Computed values

Calculations on an ordered monolayer of the alcohol C4H10O (R-OH → RO* + ½ H2, R = butyl) on bare Mo(110) (3.58 molecules per nm², 1 per cell) with r²SCAN+rVV10 on rev-vdW-DF2 geometries (remark: not checked against measurements) yield a reaction energy per molecule relative to the uncoated surface and gas-phase molecules (negative = favorable) of -2.11 eV and a work function of the unfunctionalized surface of 4.76 eV.